r2SCAN+rVV10 run on Na3AgSn2S6 [C2/m], (131) surface finished: ionization potential = 5.30 eV
r2SCAN+rVV10 run on zircon lutetium orthovanadate, (100)-oriented surface finished: ionization potential = 7.69 eV
r2SCAN run on hafnium pyroarsenate [P2_1], (001)-oriented surface finished: ionization potential = 8.66 eV
r2SCAN+rVV10 run on K3BiTe3 [P2_13], (100)-oriented surface finished: ionization potential = 4.41 eV
r2SCAN+rVV10 run on Fr2SrF4 [Pbam], (110) surface finished: ionization potential = 5.61 eV
r2SCAN run on KAl11O16F2 [R-3m], (0001) surface finished: ionization potential = 6.92 eV
r2SCAN+rVV10 run on sodium arsenide [Fm-3m], (111)-oriented surface finished: ionization potential = 2.65 eV
r2SCAN+U run on delafossite CuCoO2 [R-3m], (01-12)-oriented surface, NM calculation finished: ionization potential = 5.33 eV